Calculated properties

formula  system  functional  remark  reacting H···O separation at the transition state [angstrom]  reacting C···O separation at the transition state [angstrom]  reacting C···H separation at the transition state [angstrom]
bare TiN(100)  reaction [C6H3N3]H* + RuO4 → [C6H3N3]ORuO2(OH)* at a full inhibitor layer of benzotriazole (bound by benzotriazole → C6H4N3* + ½ H2; 5.0 per nm²), less one molecule per cell,, 1.78 nm² cell  r2SCAN+rVV10  -  1.59  1.78  1.15
amorphous Si3N4 with 4.3 NH2 and 4.3 NH per 100 Å² of surface  reaction [C5H8O2]H* + RuO4 → [C5H8O2]ORuO2(OH)* at a full inhibitor layer of pivalic acid (bound by tBuCOOH + NH2* → C5H9O2* + NH3; 3.4 per nm²), less one molecule per cell,, 1.16 nm² cell  r2SCAN+rVV10  an unconfirmed saddle; one patch of a glass that a learned potential made; the slab has a lower form  1.13  2.36  1.45